cuprite Cu2O, P substituting for Cu, 1-in-32 replacement
functional: r2SCAN meta-GGA
substitutional energy: 1.7 eV

SrY4In5 (P4/mmm), (110) surface, film thickness 10.6 Å
functional: HISS
calculated energy band gap: 0.0 eV

ordered MgSe0.5Te0.5 (P4/mmm), (110) surface, film thickness 11.4 Å
functional: HSEsol
ionization potential (IP): 5.7 eV

Hf5RuZn4 (P4/mmm)
functional: r2SCAN meta-GGA
a-axis length: 3.258 Å
cell parameter along the c axis: 16.47 Å

willemite (Zn2SiO4)
functional: HSE06 hybrid DFT
calculated largest energy gap near the Fermi level: 4.833 eV
calculated gap between the highest occupied and lowest unoccupied levels: 4.833 eV
experiment: band gap = 5.4 eV (willemite)

ordered Si0.5Ge0.5 (C2), Sn substituting for Ge (site 2 of 3), 1-in-15 replacement
functional: DFT (PBEsol)
substitutional energy: 0.3 eV

Mg6Bi2N (Fm-3m), neutral antisite Mg on the Bi sublattice, 36-atom supercell
functional: r2SCAN meta-GGA
D(E) averaged from about 0.4 eV below to about 0.4 eV above EF: 0.176 states/eV per atom

Cu2Sn3 (R-3c)
functional: PET-OMat-S (machine-learned potential)
ΔEf: 0.0 eV per atom